DFT results

optB88-vdW//rev-vdW-DF2 predicts that the reaction Hf(N(CH3)2)4(NH)* + H* → Hf(N(CH3)2)3(NH)* + HN(CH3)2* on Hf/N-terminated HfN(100) (remark: the same calculation in rev-vdW-DF2 missed its lab check; a much lower path may exist) has a barrier height from the separately adsorbed reactants of 2.11 eV.

r2SCAN+rVV10//rev-vdW-DF2 predicts that the surface step CH2CH(CH)O* + O* → CHCH(CH)O* + OH* on the (100) face of rhodium (remark: the same calculation in rev-vdW-DF2 missed its lab check) has a barrier height from the separately adsorbed reactants of 1.27 eV.

RPBE//rev-vdW-DF2 predicts that the reaction NH3(a) + Br(a) → NH2(a) + HBr(a) on Al-terminated (110) D0₂₃-ZrAl3 has a barrier height from the separately adsorbed reactants of 1.61 eV.

r2SCAN+rVV10//rev-vdW-DF2 predicts that the surface step CH2C(O)O* + O* → CHC(O)O* + OH* on the (100) face of iridium (remark: the same calculation in rev-vdW-DF2 missed its lab check) has a barrier height from the separately adsorbed reactants of 1.24 eV.

RPBE//rev-vdW-DF2 gives the reaction MoO2(acac)2* + O* → MoO2(CH3C(O)CC(CH3)O)(acac)* + OH* on Mo(110) precovered with 4.6 O per nm² (1.75 nm² cell, acac: acetylacetonate) a barrier height from the separately adsorbed reactants of 1.36 eV.

r2SCAN+rVV10//rev-vdW-DF2 gives the surface step SiH4* + Cl* → SiH3* + HCl* on the Si-terminated CoSi2(111) surface carrying 9.9 preadsorbed Cl per nm² (1.12 nm² cell) (remark: the same calculation in rev-vdW-DF2 missed its lab check on clean surfaces' barriers; the surface itself rearranges; the layer rearranges into a lower form than its reference; the layer has a lower arrangement that the search missed; the barrier may be too high, as the path starts above the reactants' lowest state; the layer rearranges into a higher form than its reference, and a lower one may exist; may include a further rebuilding of the surface) a barrier height from the separately adsorbed reactants of 3.33 eV.

r2SCAN+rVV10//rev-vdW-DF2 predicts that the reaction Ti(N(CH3)2)3(Cp)* + H* → Ti(N(CH3)2)2(Cp)* + HN(CH3)2* on Si-terminated TiSi(210) (axes b < c < a) (remark: the same calculation in rev-vdW-DF2 missed its lab check; only an estimate, as no saddle converged; further bonds break past the saddle) has a barrier height from the separately adsorbed reactants of 1.50 eV.

r2SCAN+rVV10//rev-vdW-DF2 predicts that the reaction ZrCpCl3* + Si* → ZrCpCl2* + SiCl* on Si-terminated ZrSi2(021) (axes c < a < b) (remark: the same calculation in rev-vdW-DF2 missed its lab check) has a barrier height from the separately adsorbed reactants of 0.60 eV.